Computed values

According to PET-MAD-S 1.6 (machine-learned potential), Mo2W5 in R-3m (remark: without LO-TO splitting) has a top zone-centre optical mode of 208 1/cm. At the PBEsol level, ordered EuS0.5Te0.5 in P4/mmm shows a net magnetization of 3.48 μB/atom. At the HSE06 level, ordered HgSe0.8Te0.2 in R3m (lattice fixed to that of Cd5Se4Te) shows a theoretical energy band gap of 0.00 eV. According to PBEsol, NiWAs2 in P63/mmc has a formation enthalpy of -0.18 eV per atom. According to PBEsol, ScAg2GaS4 in P1 has a CBM effective mass of 0.33 m0. According to PBEsol, Cd4N3 in I4/mmm has a cell volume per atom of 14.6 A^3/atom. According to PBEsol, SrYAuS3 in Cmcm has a cell volume per atom of 22.0 A^3/atom. At the MACE-MPA-0 (machine-learned potential) level, Tl2MgCl2I2 in I4/mmm (under 1.5 GPa pressure) shows a Hill-averaged shear modulus G_H of 10.39 GPa, a Young's modulus (Voigt–Reuss–Hill average) of 27.90 GPa, an elastic constant C11 of 49.31 GPa, an elastic constant C12 of 25.71 GPa, an elastic constant C13 of 17.35 GPa and an elastic constant C33 of 47.13 GPa. At the PBEsol+DMFT level, Mn5Ga2Ge in I-4m2 (-2% biaxial strain in the (001) plane) (remark: not the ground state) shows a maximum long-time d-shell magnetic moment in the paramagnetic phase of 2.098 μB and a largest instantaneous d-shell moment m_inst of 2.716 μB. According to HSE12, Cs2KSnOF5 in I4mm (under uniaxial strain of -2.4% in the [110] direction, other dimensions fixed) has a theoretical energy band gap of 5.28 eV. At the r2SCAN level, MoCoNi2Si5 in Imm2 ((100) in-plane biaxial strain of +1%) shows a theoretical energy band gap of 0.00 eV. According to LDA, Co6Cu2AgAl6 in Fmmm has a DOS within ~0.4 eV of E_F of 0.783 states/eV per atom, a spin polarization ratio near the Fermi energy of -47.60 % and a max. atomic spin moment m_s of 1.069 μB.